Computed values

formula & case & method & remark & result \\
\hline
hydroxylated ($\bar{1}$11) surface of monoclinic HfO$_{2}$ with 2.3 terminal OH/nm² and 2.3 bridging OH/nm² & band of the Hf-O stretch of O bonded to two Hf (mixed with the skeletal bend at Hf bonded to two Cl and two O; one mode per cell) at the reacting site after the step O-H* + O-HfCl3* → (O)2HfCl2* + HCl (earlier: HfCl4 binds at O-H and loses Cl as HCl), simulation cell of 1.3 nm² & PBEsol & such values missed their lab check in r2SCAN+rVV10; the product may have lower forms; less sure, as it couples to atoms that were held & vibrational frequency in the harmonic approximation 435 cm⁻¹ \\
oxygen vacancy (V_O) in the vicinity of the HfSiO$_{4}$/Si(001) interface & 0.4 Å into the amorphous HfSiO4 from interface 1, the upper (001) face of Si against HfSiO4, total charge +1, reaction: H in the O vacancy → the vacancy + H on a nearby anion & HSE06 & one path at one site in one model; not checked against measurements & activation energy of the forward reaction 1.89 eV \\